Computed values

Q: What does rev-vdW-DF2 give for NO adsorbed on the clean Cu(111) surface (coverage 1.14 per nm², intact)?
A: The shortest bond from adsorbate N to surface Cu is 1.99 Å.